{"formula": "AlInO3", "sg": "C2/m", "xc": "r2SCAN meta-GGA", "remark": "doubtful: the cell and its end members may not have kept one structure", "mixing energy relative to In2O3 and Al2O3 in the C2/m structure [meV atom⁻¹]": -15.76}